Calculated properties

DFT (LDA) run on monoclinic PtAgCu2 (space group P2/m) finished: V/N = 13.4 Å^3/atom